Compound  Case  Method  Remark  Result
aqueous ligand substitution [BF2(OH)2]⁻ + HF → [BF3(OH)]⁻ + H2O  -  PBE0-D3(BJ)/SMD//B3LYP-D4 with no outer waters  not checked against measurements, and ωB97M-V/SMD's mean absolute error on binding constants is 8.1 log units  base-10 logarithm of the equilibrium constant at 25 °C 8.6
the aqueous equilibrium [SiO(OH)3]⁻ + C7H6O3 ⇌ [Si(C7H4O3)(OH)3]⁻ + H2O  ligand, in any protonation state: salicylate  ωB97M-V/SMD//B3LYP-D4 with 12 explicit outer waters  not checked against measurements, and ωB97M-V/SMD's mean absolute error on binding constants is 1.8 log units  base-10 logarithm of the equilibrium constant at 25 °C 1.9; ΔG° of reaction at 25 °C -10.8 kJ/mol
reaction [WO4]²⁻ + C2H2O4 ⇌ [WO2(C2O4)(OH)2]²⁻ in aqueous solution  ligand, in any protonation state: oxalate  ωB97M-V/SMD//B3LYP-D4 with no outer waters  not checked against measurements, and ωB97M-V/SMD's mean absolute error on binding constants is 8.1 log units  base-10 logarithm of the equilibrium constant at 25 °C 15.9; ΔG° of reaction at 25 °C -90.7 kJ/mol
the aqueous equilibrium [SiO(H2SiO4)(OH)2]²⁻ + H4SiO4 ⇌ [SiO(H2SiO4)(H3SiO4)(OH)]²⁻ + H2O  ligand, in any protonation state: silicate  DLPNO-CCSD(T)/CBS//B3LYP-D4 plus ωB97M-V/SMD solvation with no outer waters  not checked against measurements, and ωB97M-V/SMD's mean absolute error on binding constants is 8.1 log units  base-10 logarithm of the equilibrium constant at 25 °C 6.9
aqueous equilibrium [VO2F2]⁻ + HF + H2O ⇌ [VOF3(OH)(H2O)]⁻  -  DLPNO-CCSD(T)/CBS//B3LYP-D4 plus ωB97M-V/SMD solvation with no outer waters  not checked against measurements, and ωB97M-V/SMD's mean absolute error on binding constants is 8.1 log units; a large T1 diagnostic  base-10 logarithm of the equilibrium constant at 25 °C -4.2
aqueous ligand substitution [TaF(OH)5]⁻ + HF → [TaF2(OH)4]⁻ + H2O  -  r2SCAN-D4/SMD//B3LYP-D4 with no outer waters  not checked against measurements, and ωB97M-V/SMD's mean absolute error on binding constants is 8.1 log units  base-10 logarithm of the equilibrium constant at 25 °C 10.7
aqueous conversion of [Ti(OH)4(H2O)2] and C6H6O2 into [Ti(C6H4O2)(OH)2(H2O)2] with elimination of 2 H2O  ligand, in any protonation state: catecholate  LC-ωPBE-D3(BJ)/SMD//B3LYP-D4 with no outer waters  not checked against measurements, and ωB97M-V/SMD's mean absolute error on binding constants is 8.1 log units  base-10 logarithm of the equilibrium constant at 25 °C 7.0
conversion of [TiO(H2O)5]²⁺ to [Ti(C2H7O7P2)(OH)(H2O)3]²⁺ in water with uptake of one C2H8O7P2 and loss of 2 H2O  ligand, in any protonation state: 1-hydroxyethane-1,1-diphosphonate  ωB97M-V/SMD//B3LYP-D4 with 12 explicit outer waters  not checked against measurements, and ωB97M-V/SMD's mean absolute error on binding constants is 1.8 log units  base-10 logarithm of the equilibrium constant at 25 °C 2.8; ΔG° of reaction at 25 °C -15.7 kJ/mol